First-principles data

- In3GaS4 (space group Cm), +1% (100) biaxial strain: HSE06+D3(BJ) calculated electronic band gap 1.54 eV
- CSe2 (space group Pnma), at p = 4 GPa: r2SCAN+D3(BJ) calculated electronic band gap 1.41 eV
- C5H5F3Zr (space group P21/m), at p = 1.5 GPa: HSE06+D3 calculated electronic band gap 5.59 eV
- α-tetrathiafulvalene (C6H4S4) (space group P21/c), at 6 GPa: DD-r2SCANH calculated electronic band gap 2.06 eV
- Cs2InBiBr6 (space group Fm-3m), (001) in-plane biaxial strain of +2%, no out-of-plane cell relaxation: GW (G0W0 from r2SCAN) calculated electronic band gap 2.22 eV
- Si2H7NS (space group Cc), -0.75% (001) biaxial strain: SCAN (remark: doubtful: the cells may differ in a second way, such as a distortion that only some of them made, so their differences needn't come from the stated change) calculated electronic band gap 3.26 eV
- Lu2SnSe (space group R-3m): r²SCAN calculated electronic band gap 0.00 eV
- Co3Pt4Cu5 (space group P3m1): HSE (remark: doubtful: the cell isn't fully relaxed) calculated electronic band gap 0.00 eV
- cubic Mn3B7O13Br, spin-parallel state: PBEsol0 calculated electronic band gap 5.35 eV
- Ge2As2Te5 (space group P-3m1), +1.5% uniaxial strain along [0001], other dimensions held: B3LYP calculated electronic band gap 1.09 eV
- AgCuAl2S4 (space group I-42m), at p = 15 GPa: SOGGA calculated electronic band gap 1.74 eV
- MoWPt4 (space group C2/m), -0.8% biaxial strain in the (100) plane: vdW-DF-C09 calculated electronic band gap 0.00 eV
- PbCdSnTe3 (space group P3m1), +3.6% biaxial strain in the (0001) plane, other dimensions held: r²SCAN calculated electronic band gap 0.51 eV
- Ti2Co3Al (space group P4/mmm), -1.5% biaxial strain in the (001) plane: GGA-PBEsol calculated electronic band gap 0.00 eV
- SnGaBO4 (space group Pnma): HSE calculated electronic band gap 3.93 eV
- V8CrW (space group C2/m): r²SCAN calculated electronic band gap 0.00 eV
- Cu2HgPbSe2Te2 (space group C2), uniaxially strained by -3% along [001]: r²SCAN calculated electronic band gap 0.00 eV
- Mg2LaSmCu4 (space group P-6m2), -1% uniaxial strain along [0001]: HSE calculated electronic band gap 0.00 eV
- Pb4SSe2Te (space group P4mm): HSE calculated electronic band gap 0.59 eV
- GeCl2F2 (space group Fdd2): evGW@r2SCAN calculated electronic band gap 9.81 eV
- C8H6S2 (space group P21/c), uniaxially strained by -1.5% along [001]: HSE06+D3 calculated electronic band gap 3.52 eV
- SrIn (space group R-3m), initial structure: R-3m: r²SCAN calculated electronic band gap 0.00 eV
- LiAgB2S4 (space group I-4), applied [110]–[001] shear of +1.12%: TPSSh calculated electronic band gap 2.77 eV
- In3Al2As2Sb3 (space group R3m), in the In3Al2P2Sb3 lattice: GGA-PBEsol calculated electronic band gap 0.00 eV